Simulation summary

| Formula | Space group | System | Method | Remark | Result | experimental value |
|---|---|---|---|---|---|---|
| Ni7Pd | Fm-3m | - | DFT (r2SCAN) | - | density 9.60 g/cm^3; energy above the convex hull of competing phases 41 meV per atom; E<sub>coh</sub> per atom 4.55 eV/atom; electronic density of states at the Fermi level N(E<sub>F</sub>) 1.27 per eV per atom | - |
| Cs<sub>4</sub>Ni<sub>3</sub>O<sub>5</sub>(O<sub>2</sub>) | C2/m | - | r2SCAN+U | the magnetic order is undecided | site magnetic moment (max.) 0.81 Bohr magnetons; magnetization 0.07 T; energy gain of the FM state over the most stable alternative spin configuration 0.0 meV per magnetic atom | - |
| Sn<sub>3</sub>S<sub>4</sub> | Pm-3m | - | r2SCAN+rVV10 | - | width of the energy window where the principal components of Re ε differ in sign 0.00 eV; CIELAB chroma C*<sub>ab</sub> 24; CIE L* 62; colour coordinate a* -10; b* -22; lowest of the three principal plasma energies 5.11 eV | - |
| YScNbN<sub>3</sub> | P3m1 | - | DFT (r2SCAN) | - | E<sub>f</sub> -1.76 eV/atom | - |
| Li<sub>2</sub>IrAs | F-43m | (111) surface | DFT (r2SCAN) | - | E<sub>surf</sub> 0.49 J/m2 | - |
| TaNiGa | Cmcm | - | DFT (r2SCAN) | - | theoretical electronic band gap 0.00 eV | - |
| beta-Zn<sub>3</sub>(PO<sub>4</sub>)<sub>2</sub> | P2<sub>1</sub>/c | temperature: 300 | DFT (r2SCAN) | - | r2SCAN-BTE phonon thermal conductivity at 300 K, maximised over all directions 1.60 W/m-K; mean κ<sub>lat</sub> at 300 K with no phonon–isotope scattering (r2SCAN phonon BTE) 1.41 W/m-K; fractional four-phonon contribution to the inverse lifetime of heat-carrying phonons at 300 K from Boltzmann transport theory at the r2SCAN level 14.7 %; κ-weighted median phonon MFP (r2SCAN, BTE, 300 K) 11.6 nm; phononic thermal conductivity κ<sub>ph</sub> parallel to the crystallographic a axis at 300 K from the BTE at the r2SCAN level 1.32 W/m-K; r2SCAN lattice thermal conductivity κ<sub>L</sub> in the b direction at 300 K from the phonon Boltzmann equation 1.30 W/m-K | - |
| Ac<sub>2</sub>Be<sub>2</sub>O<sub>5</sub> | C2/c | - | DFT (r2SCAN) | without LO-TO splitting | top zone-centre optical mode 838 cm⁻¹ | - |
| Mg<sub>8</sub>TiSn<sub>7</sub>N<sub>16</sub> | Pmc2<sub>1</sub> | - | DFT (r2SCAN) | - | E<sub>f</sub> -0.61 eV/atom | - |
| orthorhombic Li2RbI3 | Pmn2_1 | - | r2SCAN+rVV10, at 0 K, by one route | - | P<sub>sp</sub> 14.3 μC/cm2 | - |
| Be<sub>5</sub>Sb<sub>2</sub>SiTe<sub>4</sub> | P-4m2 | - | HSEsol | - | total magnetic moment per atom 0.00 μ_B/atom | - |
| Tb3Al | Pm-3m | - | DFT (r2SCAN) | - | V/N 26.9 Å³/atom | - |
| Al<sub>2</sub>GeSiTe<sub>2</sub> | R3m | - | r2SCAN+rVV10 | - | total magnetic moment per atom 0.00 μ_B/atom | - |
| Be<sub>2</sub>SiC<sub>2</sub> | P-4m2 | - | DFT (r2SCAN) | - | total magnetic moment per atom 0.00 μ_B/atom | - |
| Li<sub>5</sub>Si<sub>2</sub>B<sub>12</sub> | C2 | - | DFT (r2SCAN) | - | G 70 GPa; Young's modulus of elasticity 172 GPa | - |
| In4Bi3Sb | Fm-3m | - | r2SCAN+rVV10 | - | total magnetic moment per atom 0.00 μ_B/atom | - |
| CaO2 | Pa-3 | - | hybrid DFT (HSE06) | - | theoretical smallest direct band-gap energy E<sub>g</sub>,dir 5.83 eV; density 3.01 g/cm^3; energy above the convex hull of competing phases 58 meV per atom | CaO2 (I4/mmm): density 3.23 g/cm³ |
| Cd<sub>2</sub>SeS | I-42d | - | hybrid DFT (HSE06) | - | E<sub>f</sub> -0.76 eV/atom | - |
| (BF3)(SeOF2)(CF4)2 | P1 | (201) surface | r2SCAN+D4 | - | E<sub>surf</sub> 0.07 J/m2 | - |
| Fe<sub>2</sub>Se<sub>3</sub>S | Pm | - | r2SCAN+rVV10 | - | total magnetic moment per atom 0.00 μ_B/atom | - |
| Tc<sub>5</sub>BeSi<sub>2</sub> | I4/mcm | (112) surface | DFT (r2SCAN) | - | E<sub>vac</sub> − E<sub>F</sub> 4.68 eV | - |
| CoRh3O6 | R3 | temperature: 300, mass of: O, mass: 32.0 | Boltzmann equation in r2SCAN, with O's mass set to 32 | - | share of κ<sub>lat</sub> due to interband phonon tunnelling at 300 K (r2SCAN, Boltzmann equation, mass substitution on one element) 0.00 %; r2SCAN BTE 4ph share of heat-carrying phonon scattering at T = 300 K with mass substitution on one element 2.0 %; Λ<sub>50</sub> at 300 K (phonon BTE, r2SCAN, mass of one element changed) 86.5 nm; κ<sub>L</sub> along a at 300 K (BTE, r2SCAN, one element's mass modified) 36.95 W/m-K; b-direction κ<sub>ph</sub> at 300 K from the Peierls–Boltzmann equation at the r²SCAN level, with one element assigned a different atomic mass 36.95 W/m-K; lattice thermal conductivity along the c axis at 300 K (BTE, r2SCAN, one element's mass modified) 39.65 W/m-K | - |
| MgZr<sub>6</sub>Al<sub>3</sub>C<sub>8</sub> | Pm | wavelength: 633, thickness: 10 | DFT (r2SCAN) | - | colour coordinate a* 11; b* 0.0; CIELAB chroma C*<sub>ab</sub> 11; α<sub>sol</sub> (flat surface) 56 %; visible light transmission (VLT) at 10 nm film thickness 49 %; width of the energy window where the principal components of Re ε differ in sign 0.73 eV | - |
| MnPdPt<sub>2</sub>O<sub>6</sub> | P2/m | - | r2SCAN+U | - | density 9.36 g/cm^3; energy above the convex hull of competing phases 52 meV per atom; electronic density of states at the Fermi level N(E<sub>F</sub>) 0.24 per eV per atom | - |